{"compound": "cubic CdO", "space_group": "F-43m, #216", "system": "neutral O vacancy, 32-site supercell, μ_O at the O-rich limit", "method": "SevenNet-l3i5 (machine-learned potential)", "formation enthalpy [eV]": 2.60}